## monoclinic beryllium diphosphide (BeP2) [P2_1/c, #14], +1% biaxial strain parallel to (010)
r²SCAN results
volume: 16 A^3/atom

## orthorhombic CoSr2O3H [Immm, #71]
rMS-RPBEl results
remark: doubtful: it includes the strain energy of another functional's geometry
enthalpy of formation: -1.7 eV atom⁻¹

## hexagonal In2Lu [P6/mmm, #191]
mBEEF results
volume: 24 A^3/atom

## monoclinic Cu2Au8Mn [C2/m, #12], +1.5% biaxial strain parallel to (100)
PBEsol results
volume: 16 A^3/atom